Computed values

| Crystal | System | Functional | Remark | C_Q(¹⁷O) [MHz] |
|---|---|---|---|---|
| low-density amorphous structure of InGaZnO₄ at 5.24 grams per cubic centimetre | O atom (bonded to 1 In, 1 Ga and 1 Zn at 1.86 to 2.11 Å), quenched structure 1, no defects | r²SCAN with semicore states | such values missed their lab check; a learned potential made the glass | 4.76 |
| amorphous In-Ga-Zn oxide (In:Ga:Zn = 2:3:1) | O atom (bonded to 2 Ga and 2 Zn; 3.97 Å from the defect) at interstitial H (charge +1; as a hydroxyl; nearest metals Ga at 2.4 Å, In at 2.4 Å, Zn at 2.5 Å, Ga at 2.6 Å and Ga at 2.9 Å) | LAK on r²SCAN geometries | such values missed their lab check; a learned potential made the glass | 3.57 |
| amorphous indium gallium zinc oxide with an atomic ratio of In:Ga:Zn = 1:1:4 | O atom (bonded to 4 Zn; to 3 Zn without the defect; 2.76 Å from the defect) at an O vacancy holding two H (charge +2; as one H on metal and a hydroxyl; the missing O was bonded to 4 Zn; nearest metals Zn at 2.0 Å, Zn at 2.3 Å, Zn at 2.3 Å, Zn at 2.3 Å and Zn at 3.5 Å) | LAK on r²SCAN geometries | such values missed their lab check; a learned potential made the glass | 3.15 |
| amorphous indium gallium zinc oxide with an atomic ratio of In:Ga:Zn = 1:3:6 | O atom (bonded to 2 Ga and 1 Zn; 3.16 Å from the defect) at an O vacancy (charge +2; the missing O was bonded to 1 In, 1 Ga and 1 Zn; nearest metals Ga at 2.3 Å, Zn at 2.4 Å, In at 2.5 Å, Ga at 2.7 Å and Zn at 3.2 Å) | LAK on r²SCAN geometries | such values missed their lab check; a learned potential made the glass | 4.37 |